Simulation summary

[r2SCAN+rVV10] C16H12Cl3FeN2O2 (No. 2): number of electrons in occupied 2p states per N atom = 3.5, centroid of the occupied N 2p PDOS (E_VBM = 0) = -4.67 eV, number of electrons in occupied 1s states per H atom = 0.7, centroid of the occupied H 1s PDOS (E_VBM = 0) = -6.12 eV, number of electrons in occupied 3d states per Fe atom = 5.8, centroid of the occupied Fe 3d PDOS (E_VBM = 0) = -4.14 eV
[r²SCAN] La21Fe8Sn7C12 (No. 225), tin-119 Mössbauer spectra: average isomer shift relative to CaSnO3 or SnO2 = 1.87 mm/s